Relaxed structures from a DFT study of these cases:
- an O vacancy with added Se near the interface of amorphous Al2O3 on amorphous InGaZnO4
- an O vacancy near the interface of amorphous Al2O3 on amorphous InGaZnO4

They can include metastable forms and reference structures, such as a clean host or a free molecule. Learned potentials proposed many of the starting structures, and made any amorphous part.

A periodic cell (Al52Ga20In20O157SeZn20), relaxed in HSE06:
270
Lattice="11 0 0 0 11 0 0 0 25.6374" pbc="T T T"
O 7.589 9.478 0.231
O 0.259 9.901 0.233
Ga 8.277 3.733 0.286
In 2.575 3.925 0.508
Zn 6.868 0.23 0.605
O 5.692 7.182 0.61
Zn 3.626 0.502 0.677
O 8.996 5.301 1.017
Ga 5.676 5.295 1.058
In 3.57 7.51 1.058
O 1.386 7.691 1.113
In 9.406 9.066 1.093
O 5.882 3.213 1.176
In 10.967 6.11 1.156
O 3.828 5.386 1.299
O 3.336 9.738 1.534
O 3.069 2.184 1.605
O 9.012 2.635 1.583
Zn 10.918 2.841 1.624
O 0.385 0.929 1.722
Zn 1.473 9.632 1.816
O 5.566 0.305 2.09
O 0.882 4.4 2.175
Ga 5.756 2.048 2.542
O 9.678 7.481 2.504
O 8.808 10.453 2.626
O 6.369 5.558 2.833
Zn 8.43 5.762 2.849
Ga 10.382 0.255 3.09
O 4.339 7.71 3.051
Ga 2.852 1.946 3.391
In 4.373 9.881 3.373
Zn 8.748 2.768 3.486
O 0.42 9.67 3.473
O 1.077 6.619 3.681
O 7.063 1.875 3.86
O 4.58 2.618 3.867
Zn 4.949 4.655 3.944
Ga 10.79 7.903 3.93
Ga 1.266 4.755 3.967
O 2.944 0.262 4.062
O 9.207 4.493 4.146
Zn 2.921 7.021 4.216
In 6.097 7.375 4.188
O 6.165 9.46 4.321
O 9.985 1.456 4.377
O 1.627 2.86 4.351
O 3.136 5.069 4.531
In 7.646 10.909 4.498
O 7.94 6.923 4.959
Zn 1.65 10.104 4.965
O 2.981 8.736 5.099
O 6.129 4.117 5.449
Ga 5.73 2.285 5.479
Zn 0.049 2.555 5.632
O 10.697 8.013 5.727
O 0.708 4.677 5.826
In 8.218 4.99 5.841
O 5.052 6.711 5.896
O 8.923 10.118 5.907
O 6.727 0.928 6.224
In 2.687 3.814 6.251
O 4.13 2.134 6.517
Zn 0.255 6.346 6.633
In 8.703 8.159 6.608
O 0.989 10.568 6.737
In 3.94 8.142 6.824
Zn 2.752 0.715 7.071
O 1.462 2.333 7.136
Zn 5.519 5.152 7.095
O 9.754 2.249 7.18
O 9.356 6.221 7.279
O 4.231 10.223 7.31
In 9.935 0.148 7.39
O 1.769 7.372 7.527
O 7.499 4.233 7.611
O 6.977 8.703 7.709
Ga 0.908 8.982 7.706
O 3.868 4.322 7.889
In 6.364 10.741 7.909
O 10.178 8.928 8.389
In 8.004 2.438 8.463
Ga 4.305 2.554 8.456
O 8.304 0.285 8.74
In 0.208 2.93 8.71
O 5.981 1.835 8.822
Zn 8.426 5.495 8.856
O 5.904 5.822 8.87
O 4.108 8.011 8.896
O 3.272 1.013 9.049
Ga 3.808 9.931 9.144
O 1.933 9.572 9.227
O 10.853 0.923 9.417
In 6.227 7.825 9.446
O 9.449 3.877 9.487
Zn 2.217 7.41 9.539
O 1.52 3.899 9.949
O 5.555 9.986 9.858
Zn 1.606 0.345 9.986
Ga 9.942 8.006 10.027
Ga 4.644 5.304 10.111
O 8.307 7.078 10.094
O 4.372 3.413 10.304
O 0.404 6.949 10.363
In 9.281 0.335 10.715
O 7.933 1.974 10.79
Zn 5.929 2.104 10.829
O 3.154 6.246 10.809
Ga 2.693 3.009 11.094
O 5.679 6.527 11.262
O 9.71 9.38 11.292
In 9.126 3.447 11.505
O 2.038 1.364 11.552
In 1.125 5.371 11.566
O 3.247 9.202 11.645
Zn 4.972 10.254 11.806
Zn 7.577 6.621 11.999
Ga 4.217 7.491 12.02
O 5.344 1.001 12.253
O 10.932 3.626 12.284
O 2.538 4.107 12.527
O 10.104 0.869 12.641
O 8.424 4.995 12.598
O 5.644 8.649 12.559
Ga 0.897 1.237 12.973
Se 5.758 3.92 13.048
Ga 9.818 9.021 13.128
O 8.247 7.985 13.304
Ga 2.322 9.125 13.273
O 0.551 8.332 13.414
O 3.203 7.333 13.53
O 0.582 5.646 13.629
Ga 6.172 1.556 13.772
O 1.616 10.788 13.867
O 7.901 2.284 14.013
Al 0.1 4.017 14.05
Zn 3.693 4.358 13.952
Ga 6.693 8.756 14.009
Al 7.96 4.183 14.121
O 0.868 2.435 14.353
O 6.623 10.564 14.37
Al 0.661 7.033 14.623
O 9.581 10.002 14.668
In 9.365 1.069 14.877
O 9.543 3.972 14.938
O 7.471 5.607 15.139
O 3.141 9.267 15.089
Al 3.614 7.553 15.341
O 4.102 5.767 15.443
O 5.768 7.697 15.363
O 5.465 1.542 15.549
O 10.236 7.312 15.612
Al 1.997 10.494 15.618
O 3.125 3.482 15.743
O 1.943 6.826 15.78
Al 5.82 5.836 15.871
Al 6.356 0.078 16.03
Al 1.364 2.533 16.102
O 0.753 4.292 16.092
Al 8.698 6.557 16.066
Al 9.878 9.039 16.14
Al 2.415 5.135 16.194
O 2.287 1.061 16.306
O 8.222 8.288 16.422
O 0.534 9.734 16.387
O 8.037 0.359 16.473
O 10.551 1.949 16.54
Al 4.645 2.831 16.46
Al 9.845 3.657 16.733
O 5.782 4.18 16.714
O 5.577 9.791 16.907
Al 6.553 8.253 17.021
O 8.115 2.942 17.314
O 8.987 5.251 17.253
O 3.934 7.715 17.334
O 6.657 6.418 17.452
Al 7.296 4.473 17.621
O 2.772 10.243 17.717
Al 7.987 1.316 17.931
O 2.543 5.26 17.933
Al 4.197 9.345 17.887
O 4.285 2.062 17.974
O 1.577 2.644 18.073
Al 1.033 9.658 18.092
Al 2.66 1.113 18.163
Al 2.738 6.938 18.398
O 10.379 3.594 18.539
O 10.205 9.172 18.536
O 6.494 0.643 18.625
O 1.393 8.027 18.604
Al 10.94 1.866 18.7
Al 1.171 4.36 18.71
O 0.899 0.27 18.849
O 6.769 8.53 18.784
O 9.377 0.951 18.912
O 0.153 5.824 18.92
Al 9.486 5.129 19.242
Al 7.237 6.827 19.226
Al 10.72 7.513 19.308
O 7.49 4.823 19.358
O 8.975 6.909 19.391
Al 5.128 1.585 19.492
O 4.568 9.39 19.661
Al 9.513 10.365 19.672
Al 6.391 10.015 19.824
O 3.372 0.935 19.891
O 3.484 6.788 19.988
O 1.898 4.295 20.391
O 5.97 6.439 20.412
O 0.508 1.968 20.477
O 6.019 2.863 20.451
O 8.015 10.223 20.501
Al 0.993 0.243 20.747
Al 6.173 4.67 20.819
Al 4.868 7.814 20.784
O 5.604 0.415 20.872
O 2.08 9.803 20.854
Al 3.761 10.515 20.944
O 9.804 4.749 20.956
O 0.137 7.526 21.029
Al 2.975 5.525 21.1
O 10.47 10.399 21.1
Al 1.333 3.045 21.522
O 6.216 8.854 21.475
O 4.391 4.601 21.646
Al 6.626 1.718 21.815
Al 0.079 5.825 21.836
Al 1.684 8.219 21.798
O 3.625 8.296 22.026
Al 7.629 9.662 22.134
O 8.293 2.373 22.23
O 1.843 6.327 22.184
O 7.217 4.886 22.314
Al 8.902 4.233 22.403
O 2.712 2.485 22.531
O 1.02 0.503 22.552
O 0.453 4.017 22.66
O 3.879 10.969 22.729
Al 4.161 3.405 22.931
Al 10.626 10.265 22.89
O 7.018 0.142 22.992
O 9.076 9.095 22.985
O 5.637 2.461 23.104
O 9.793 5.97 23.09
Al 2.49 0.875 23.331
O 0.781 8.89 23.288
O 5.047 6.476 23.559
Al 4.153 7.932 23.646
Al 6.588 5.782 23.716
Al 5.368 10.843 23.681
Al 8.714 1.735 23.848
Al 9.284 7.485 23.771
O 10 0.538 24.169
O 9.322 3.551 24.189
O 7.588 7.186 24.191
O 5.373 9.152 24.243
Al 0.104 3.922 24.348
O 4.075 3.505 24.691
O 2.824 8.035 24.754
O 2.167 0.521 24.979
Al 5.723 2.664 25.002
Al 1.038 8.391 25.019
O 5.189 0.846 25.123
O 7.5 1.964 25.137
O 6.678 4.618 25.089
O 1.017 5.116 25.23
O 10.268 7.669 25.23
Al 6.563 8.236 25.193
O 0.566 2.551 25.337
Al 0.457 0.727 25.501

A periodic cell (Al52Ga20In20O157SeZn20, charge +4), relaxed in HSE06:
270
Lattice="11 0 0 0 11 0 0 0 25.6374" pbc="T T T"
O 7.549 9.514 0.224
O 0.267 9.945 0.229
Ga 8.321 3.789 0.275
In 2.613 3.97 0.519
O 5.678 7.23 0.624
Zn 6.942 0.289 0.707
Zn 3.568 0.552 0.709
Ga 5.697 5.343 1.032
In 9.396 9.134 0.971
O 5.825 3.288 1.144
O 9.026 5.312 1.148
In 3.595 7.551 1.072
O 1.417 7.751 1.144
In 10.978 6.171 1.175
O 3.847 5.418 1.373
O 9.116 2.668 1.541
Zn 0.006 2.933 1.611
O 0.448 1 1.742
O 3.152 2.216 1.747
Zn 1.418 9.68 1.824
O 3.282 9.936 1.766
O 0.964 4.478 2.228
O 5.755 0.355 2.375
O 8.746 10.661 2.403
Ga 5.579 2.184 2.514
O 9.61 7.61 2.452
O 6.365 5.658 2.822
Zn 8.376 5.96 2.877
Ga 10.317 0.365 3.009
O 4.287 7.805 3.087
Zn 8.708 2.962 3.355
Ga 2.779 2.074 3.522
O 0.331 9.774 3.478
In 4.226 9.963 3.608
O 7.014 2.239 3.725
O 0.961 6.758 3.693
O 4.517 2.804 3.934
Zn 4.881 4.835 3.855
Ga 10.633 8.024 3.912
In 7.34 0.059 4.032
Ga 1.348 4.931 3.993
Zn 2.775 7.235 4.111
In 6.029 7.464 4.249
O 9.98 1.513 4.4
O 9.38 4.447 4.355
O 2.887 0.48 4.495
O 1.611 3.049 4.51
O 6.008 9.538 4.507
O 3.154 5.324 4.608
O 7.974 6.974 4.805
Zn 1.49 10.013 5.035
O 2.953 8.802 5.255
Ga 5.84 2.63 5.379
Zn 10.742 3.235 5.393
O 6.188 4.454 5.418
O 8.614 10.131 5.46
O 10.562 8.184 5.709
O 6.773 1.161 5.913
O 0.766 4.935 5.908
In 8.194 5.123 5.879
O 5.304 7.03 6.143
In 9.787 0.56 6.34
In 2.683 4.099 6.408
Zn 2.784 0.982 6.485
In 8.588 8.286 6.466
O 4.37 2.736 6.631
Zn 0.148 6.559 6.699
O 0.739 10.74 6.664
In 3.507 7.623 6.954
O 9.97 2.554 7.076
Zn 5.67 5.404 7.19
O 9.241 6.369 7.313
O 4.278 10.963 7.34
In 6.474 10.836 7.401
O 1.931 2.456 7.471
O 1.5 7.64 7.612
O 7.422 4.352 7.724
O 3.584 5.523 7.676
O 7.104 8.918 7.807
Ga 0.749 9.295 7.836
O 8.55 0.444 8.071
Ga 4.46 2.197 8.393
In 8.126 2.507 8.425
O 6.191 1.631 8.699
O 10.1 9.073 8.677
In 0.343 2.807 8.771
O 4.012 8.359 8.851
Zn 8.552 5.434 8.955
Ga 3.824 10.277 8.976
O 5.796 6.109 9.223
O 1.937 9.873 9.163
In 6.082 8.11 9.394
Ga 4.098 5.405 9.469
O 4.278 3.592 9.626
O 9.49 3.704 9.59
O 3.501 1.147 9.652
In 9.44 10.859 9.882
O 0.051 1.112 9.956
O 5.529 10.127 9.964
O 1.623 3.86 10.128
Ga 9.963 7.896 10.138
Zn 2.271 8.066 10.127
O 8.418 6.883 10.257
Zn 1.712 0.213 10.534
Zn 6.273 0.962 10.544
O 0.546 7.062 10.473
O 8.157 1.37 10.633
Ga 3.008 2.747 10.772
O 3.221 6.333 10.844
O 9.71 9.346 11.317
In 1.068 5.346 11.482
In 9.318 2.792 11.586
O 2.781 9.52 11.633
Zn 4.644 10.085 11.83
O 2.167 1.516 11.897
Zn 7.762 6.266 12.023
O 5.305 0.903 12.214
O 5.538 8.346 12.242
O 3.809 3.751 12.279
Se 5.686 3.902 12.303
O 5.727 5.691 12.33
Ga 4.315 6.899 12.275
O 10.736 4 12.367
O 7.943 4.328 12.411
O 10.085 1.266 12.966
Ga 0.894 1.193 13.144
Ga 9.755 8.869 13.092
O 8.181 7.792 13.21
O 0.506 8.173 13.358
Ga 2.21 9.103 13.351
O 3.177 7.403 13.543
O 1.172 5.455 13.654
Ga 6.163 1.135 13.765
Ga 6.577 8.529 13.828
Zn 3.042 3.29 13.89
O 1.409 10.703 14.027
O 7.65 2.169 14.06
Al 7.94 3.944 14.139
Al 0.148 4.066 14.132
O 1.239 2.628 14.261
O 6.491 10.332 14.333
Al 0.762 6.902 14.572
O 9.506 9.874 14.584
In 9.288 0.956 14.907
O 9.537 3.91 14.87
O 7.383 5.436 14.982
O 3.115 9.251 15.093
O 5.767 7.62 15.279
O 4.087 5.737 15.421
O 10.196 7.104 15.381
Al 3.607 7.525 15.403
O 5.36 1.387 15.474
O 3.169 3.394 15.786
Al 5.774 5.733 15.84
O 1.934 6.835 15.835
Al 1.952 10.396 15.764
Al 8.65 6.4 15.947
O 0.757 4.276 16.04
Al 9.878 8.848 15.985
Al 6.272 10.941 16.046
Al 2.489 5.122 16.135
Al 1.343 2.507 16.174
O 2.234 1.016 16.324
O 10.555 1.93 16.329
O 7.956 0.268 16.418
O 8.256 8.13 16.372
O 0.444 9.594 16.435
Al 4.669 2.709 16.49
Al 9.8 3.566 16.725
O 5.801 4.057 16.651
O 5.537 9.657 16.9
Al 6.574 8.158 16.994
O 8.942 5.146 17.16
O 8.103 2.826 17.255
O 3.928 7.647 17.334
O 6.643 6.324 17.377
Al 7.288 4.368 17.608
O 2.712 10.15 17.673
Al 7.962 1.21 17.914
O 2.546 5.189 17.894
Al 4.16 9.268 17.915
O 4.269 1.956 17.987
O 1.533 2.594 18.083
Al 2.623 1.032 18.2
Al 0.954 9.566 18.167
Al 2.731 6.861 18.401
O 10.335 3.507 18.515
O 6.466 0.554 18.595
O 1.386 7.939 18.635
Al 1.187 4.324 18.715
O 10.22 9.099 18.694
Al 10.932 1.825 18.833
O 6.8 8.453 18.752
O 0.904 0.232 18.873
O 9.384 0.873 18.863
O 0.133 5.739 18.921
Al 7.239 6.749 19.206
O 7.492 4.728 19.331
Al 9.477 5.04 19.282
O 8.969 6.803 19.383
Al 10.704 7.431 19.351
Al 5.112 1.493 19.523
O 4.571 9.319 19.659
Al 9.505 10.322 19.732
Al 6.393 9.923 19.833
O 3.357 0.839 19.913
O 3.492 6.731 19.989
O 1.915 4.257 20.391
O 5.971 6.363 20.378
O 0.515 1.936 20.536
O 6.003 2.79 20.472
O 7.997 10.213 20.528
Al 1.012 0.201 20.796
Al 6.16 4.606 20.824
Al 4.88 7.743 20.784
O 5.602 0.335 20.882
O 2.061 9.746 20.865
O 9.816 4.677 20.989
Al 3.767 10.414 20.999
Al 2.985 5.488 21.118
O 0.114 7.457 21.067
O 10.456 10.428 21.152
O 6.246 8.773 21.457
Al 1.357 3.032 21.551
O 4.404 4.568 21.67
Al 6.623 1.657 21.84
Al 1.668 8.177 21.805
Al 0.094 5.777 21.875
O 3.646 8.31 22.011
O 1.871 6.312 22.201
Al 7.613 9.637 22.161
O 8.276 2.361 22.272
O 7.204 4.864 22.318
Al 8.879 4.205 22.423
O 2.728 2.457 22.544
O 1.04 0.466 22.596
O 0.518 4.035 22.687
O 3.896 10.95 22.778
Al 4.169 3.374 22.947
Al 10.626 10.261 22.926
O 7.014 0.126 23.024
O 9.08 9.101 23.018
O 5.618 2.385 23.148
O 9.797 5.934 23.123
Al 2.51 0.86 23.35
O 0.782 8.868 23.298
O 5.053 6.497 23.577
Al 4.165 7.962 23.642
Al 6.601 5.804 23.7
Al 9.306 7.476 23.764
Al 5.377 10.876 23.758
Al 8.712 1.737 23.886
O 10.016 0.566 24.216
O 9.352 3.553 24.218
O 7.603 7.201 24.198
O 5.378 9.169 24.243
Al 0.132 3.971 24.363
O 4.083 3.51 24.709
O 2.861 8.108 24.794
O 2.18 0.55 25.009
Al 5.729 2.656 25.024
Al 1.062 8.416 25.021
O 6.736 4.676 25.105
O 7.505 1.995 25.182
O 10.294 7.677 25.234
Al 6.561 8.254 25.18
O 5.208 0.835 25.261
O 1.026 5.166 25.273
O 0.648 2.61 25.356
Al 0.467 0.781 25.497

A periodic cell (Al52Ga20In20O158Zn20), relaxed in r2SCAN:
270
Lattice="11 0 0 0 11 0 0 0 25.6374" pbc="T T T"
O 7.546 9.529 0.195
O 0.28 9.947 0.224
Ga 8.288 3.766 0.295
In 2.557 3.969 0.505
O 5.665 7.224 0.626
Zn 6.968 0.315 0.705
Zn 3.584 0.525 0.712
Ga 5.681 5.328 1.038
In 9.389 9.126 0.995
O 5.832 3.285 1.14
O 8.943 5.342 1.063
In 3.559 7.536 1.103
O 1.377 7.741 1.141
In 10.924 6.165 1.153
O 3.827 5.405 1.331
O 9.119 2.662 1.553
O 0.455 0.998 1.743
O 3.198 2.203 1.701
Zn 0.008 2.931 1.675
O 3.289 9.888 1.735
Zn 1.415 9.642 1.851
O 0.964 4.528 2.129
O 5.777 0.351 2.334
O 8.757 10.671 2.362
Ga 5.612 2.181 2.527
O 9.606 7.579 2.455
O 6.357 5.606 2.81
Zn 8.411 5.838 2.913
Ga 10.34 0.328 3.021
O 4.251 7.726 3.108
Zn 8.805 2.905 3.435
Ga 2.796 2.03 3.472
O 0.333 9.736 3.497
In 4.181 9.887 3.638
O 7.056 2.231 3.724
O 0.956 6.712 3.717
Zn 4.892 4.812 3.912
In 7.333 0.023 4.011
O 4.52 2.755 3.957
Ga 1.251 4.864 3.979
Ga 10.612 7.971 3.95
O 1.434 2.969 4.169
O 9.412 4.554 4.164
Zn 2.775 7.143 4.207
In 6.081 7.413 4.203
O 9.972 1.446 4.42
O 2.89 0.458 4.473
O 6.004 9.487 4.468
O 3.124 5.212 4.623
O 7.999 6.902 4.837
Zn 1.497 10.019 5.081
O 2.946 8.777 5.242
Ga 5.853 2.593 5.401
O 6.215 4.403 5.404
O 8.57 10.003 5.42
Zn 0.148 2.859 5.613
O 10.572 8.112 5.751
O 6.717 1.071 5.887
O 0.777 4.828 5.906
In 8.321 4.991 5.864
O 5.293 6.968 6.081
In 9.749 0.417 6.332
Zn 2.972 0.983 6.489
In 2.746 4.197 6.546
In 8.583 8.172 6.535
O 4.353 2.68 6.712
Zn 0.173 6.467 6.716
O 0.694 10.646 6.704
O 1.691 2.396 7.015
O 9.89 2.463 7.045
In 3.606 7.677 7.011
Zn 5.793 5.431 7.183
O 4.255 10.679 7.226
O 9.29 6.25 7.343
In 6.443 10.687 7.356
O 1.575 7.532 7.578
O 7.409 4.282 7.702
O 3.806 5.468 7.816
Ga 0.79 9.178 7.839
O 7.09 8.793 7.886
O 8.512 0.308 8.038
In 8.128 2.419 8.388
Ga 4.585 2.285 8.508
O 6.215 1.506 8.665
In 0.364 2.751 8.687
O 10.158 8.912 8.703
O 4.079 8.317 8.94
Zn 8.478 5.413 8.991
Ga 3.819 10.274 8.97
O 1.95 9.804 9.184
O 6.075 6.064 9.303
O 3.395 1.179 9.44
O 9.484 3.663 9.518
Ga 4.406 5.316 9.604
In 6.148 8.105 9.634
O 1.827 3.82 9.73
In 9.414 10.712 9.828
O 10.978 1.093 9.946
O 4.556 3.503 9.904
O 5.472 10.155 10.03
Ga 10.199 7.79 10.229
Zn 2.467 8.011 10.222
O 8.66 6.79 10.365
Zn 1.63 0.142 10.52
Zn 6.29 0.917 10.559
O 8.162 1.28 10.608
O 0.803 6.976 10.562
Ga 2.995 2.736 10.814
O 3.538 6.331 10.9
O 9.952 9.335 11.333
In 9.506 2.653 11.397
In 1.412 5.17 11.425
O 2.779 9.475 11.667
O 2.24 1.374 11.848
Zn 4.617 10.041 11.866
O 0.317 3.448 12.015
O 5.175 0.931 12.135
Zn 8.163 6.208 12.146
O 3.124 4.054 12.185
O 5.588 8.205 12.213
Ga 4.417 6.709 12.498
O 9.074 4.466 12.644
O 6.645 4.938 12.748
O 10.08 1.298 12.999
Ga 0.932 1.339 13.122
Ga 9.803 9.023 13.134
O 8.271 7.897 13.206
Ga 2.166 9.099 13.367
O 5.471 5.448 13.499
O 0.478 8.231 13.497
Ga 6.077 1.258 13.632
Al 10.742 3.975 13.643
O 0.68 5.456 13.622
O 3.146 7.378 13.576
Ga 6.634 8.556 13.771
O 7.509 2.341 13.879
Zn 2.826 3.562 13.884
Al 7.945 4.101 13.983
O 1.401 10.786 13.988
O 6.435 10.386 14.195
O 1.038 2.752 14.365
Al 0.571 6.865 14.628
O 9.474 10.028 14.617
In 9.236 1.181 14.916
O 9.502 3.656 14.944
O 7.576 5.532 15.04
O 3.043 9.275 15.116
O 5.797 7.671 15.226
O 5.28 1.426 15.365
Al 5.779 5.743 15.434
Al 3.48 7.55 15.432
O 4.029 5.836 15.563
O 10.122 7.221 15.559
Al 1.899 10.489 15.708
O 3.103 3.473 15.76
O 1.826 6.806 15.823
Al 6.213 10.976 15.886
Al 9.822 8.988 16.02
Al 1.283 2.561 16.206
Al 2.458 5.16 16.242
Al 8.577 6.538 16.153
O 7.854 0.399 16.343
O 2.24 1.089 16.297
Al 4.647 2.774 16.386
O 5.817 4.108 16.42
O 8.186 8.322 16.42
O 0.426 9.697 16.434
O 10.553 1.895 16.548
O 0.74 4.3 16.512
Al 9.835 3.61 16.77
O 5.494 9.745 16.843
Al 6.486 8.201 16.947
O 8.97 5.174 17.231
O 8.05 2.881 17.3
O 6.732 6.379 17.311
O 3.883 7.743 17.345
Al 7.234 4.45 17.501
O 2.699 10.237 17.692
Al 7.903 1.252 17.895
O 4.313 2.034 17.926
Al 4.149 9.361 17.909
O 2.613 5.256 17.986
Al 0.94 9.617 18.146
Al 2.638 1.098 18.173
O 1.554 2.575 18.155
Al 2.731 6.934 18.438
O 6.45 0.554 18.635
O 10.29 3.516 18.592
Al 1.112 4.364 18.559
O 1.368 7.997 18.637
O 6.689 8.486 18.731
O 10.179 9.125 18.653
Al 10.891 1.823 18.769
O 0.847 0.23 18.903
O 9.313 0.875 18.859
O 0.088 5.797 18.892
Al 9.431 5.072 19.23
Al 7.18 6.784 19.162
O 7.389 4.78 19.274
Al 10.665 7.468 19.326
O 8.911 6.856 19.373
Al 5.116 1.545 19.489
O 4.529 9.379 19.673
Al 9.47 10.336 19.716
Al 6.359 9.966 19.82
O 3.376 0.91 19.873
O 3.449 6.805 20.032
O 1.823 4.306 20.346
O 5.926 6.415 20.372
O 0.436 1.932 20.537
O 5.995 2.821 20.457
O 7.968 10.186 20.525
Al 0.943 0.219 20.797
Al 6.137 4.644 20.772
Al 4.838 7.787 20.807
O 5.578 0.377 20.893
O 2.05 9.803 20.877
O 9.746 4.736 20.958
O 0.091 7.497 21.047
Al 3.747 10.5 20.983
Al 2.924 5.495 21.079
O 10.408 10.414 21.16
Al 1.297 3.064 21.488
O 6.194 8.804 21.488
O 4.357 4.579 21.62
Al 6.596 1.684 21.831
Al 0.052 5.799 21.837
Al 1.657 8.201 21.8
O 3.6 8.331 22.044
O 1.828 6.318 22.193
Al 7.584 9.645 22.165
O 8.257 2.367 22.256
O 7.171 4.879 22.285
Al 8.855 4.224 22.402
O 2.678 2.483 22.499
O 0.999 0.472 22.609
O 0.441 4.03 22.652
O 3.87 10.991 22.774
Al 4.128 3.396 22.915
Al 10.596 10.262 22.937
O 6.989 0.138 23.025
O 9.046 9.105 23.027
O 5.596 2.428 23.126
O 9.759 5.953 23.103
Al 2.474 0.897 23.345
O 0.761 8.875 23.296
O 5.008 6.482 23.551
Al 6.56 5.796 23.683
Al 4.133 7.954 23.657
Al 9.262 7.478 23.768
Al 5.35 10.874 23.76
Al 8.7 1.752 23.878
O 9.989 0.567 24.225
O 9.321 3.558 24.202
O 7.557 7.198 24.188
Al 0.1 3.976 24.344
O 5.346 9.167 24.253
O 4.035 3.51 24.681
O 2.832 8.101 24.802
O 2.179 0.575 25.009
Al 5.701 2.688 25.009
Al 1.041 8.413 25.023
O 6.676 4.639 25.056
O 5.195 0.854 25.238
O 7.489 1.999 25.174
O 0.99 5.209 25.196
O 10.262 7.689 25.22
Al 6.542 8.262 25.195
O 0.626 2.624 25.352
Al 0.464 0.786 25.515
